First-principles data

tetragonal AlCd2LiSe4 in I-4, no. 82 by SevenNet-l3i5 (machine-learned potential) → volume per atom 27 Å³/atom
Au2SbSn in Pm by GGA-PBEsol → volume per atom 22 Å³/atom
rhombohedral CuIr in R-3m, no. 166 by BEEF-vdW → volume per atom 14 Å³/atom
cubic SnFeMn2 in F-43m, no. 216 by HSE03 → volume per atom 17 Å³/atom
orthorhombic HfGe3Zr4N2 in Fmmm, no. 69 by GGA-PBEsol → volume per atom 17 Å³/atom
rhombohedral Ga3InP3Sb in R3m, no. 160 by HISS → volume per atom 23 Å³/atom
rhombohedral InTl2YCl6 in R3, no. 146 by HSE → volume per atom 35 Å³/atom
orthorhombic InAlRaTe4 in I222, no. 23 by PET-MAD-S 1.6 (machine-learned potential) → volume per atom 39 Å³/atom